Calculations on hannayite ((NH4)2Mg3(HPO4)4·8H2O) with r2SCAN+rVV10 yield a bulk modulus B0 of 52 GPa.
Calculations on Ti3As in I-4 with DFT-r2SCAN yield a bulk modulus B0 of 140 GPa.
Calculations on RuFe2Ta3 in P4/mmm with DFT-r2SCAN yield a bulk modulus B0 of 232 GPa.
Calculations on PtCa2Ge2 in C2/m with DFT-r2SCAN yield a bulk modulus B0 of 72 GPa.
Calculations on NdKGeS4 in P21 with r2SCAN+rVV10 yield a bulk modulus B0 of 27 GPa.
Calculations on Cs2Ru(NO)(C2O4)Cl3 in P-1 with DFT-r2SCAN yield a bulk modulus B0 of 14 GPa.
Calculations on MnPd6In in I4mm with DFT-r2SCAN yield a bulk modulus B0 of 161 GPa.
With DFT-r2SCAN, we obtain for Mo5W6Nb in Immm a bulk modulus B0 of 288 GPa.
Calculations on RuCoSrP2 in I-4m2 with DFT-r2SCAN yield a bulk modulus B0 of 102 GPa.
Calculations on IrMoTaHf in F-43m with DFT-r2SCAN yield a bulk modulus B0 of 238 GPa.
With DFT-r2SCAN, we obtain for Ca5Y3S8 in R-3m a bulk modulus B0 of 74 GPa.
Calculations on Ba3Ca3Mo2N8 in P212121 with DFT-r2SCAN yield a bulk modulus B0 of 68 GPa.
Calculations on ZnCu2AsS4 in I-42m with DFT-r2SCAN yield a bulk modulus B0 of 76 GPa.
Calculations on K3ErSi3O8(OH)2 in Pnma with DFT-r2SCAN yield a bulk modulus B0 of 56 GPa.
With DFT-r2SCAN, we obtain for Hf3Zr2Co2 in C2/m a bulk modulus B0 of 116 GPa.
Calculations on Ni3CoSc4 in P4/mmm with DFT-r2SCAN yield a bulk modulus B0 of 112 GPa.
Calculations on Al12Sr in I4/mmm with DFT-r2SCAN yield a bulk modulus B0 of 74 GPa.
Calculations on Ag2BaS2 in P-3m1 with DFT-r2SCAN yield a bulk modulus B0 of 56 GPa.
Calculations on Al6AuPtLa2 in P4mm with DFT-r2SCAN yield a bulk modulus B0 of 95 GPa.
With r2SCAN+rVV10, we obtain for Ge3AsP2 in C2/m a bulk modulus B0 of 34 GPa.
With DFT-r2SCAN, we obtain for IrAg3F7 in Cm a bulk modulus B0 of 43 GPa.
With DFT-r2SCAN, we obtain for PdMg2Si2 in P4/mbm a bulk modulus B0 of 98 GPa.
With r2SCAN+U, we obtain for SnIn2FeO6 in P1 a bulk modulus B0 of 170 GPa.
With DFT-r2SCAN, we obtain for Mn5Ru6Ga in Cmmm a bulk modulus B0 of 207 GPa.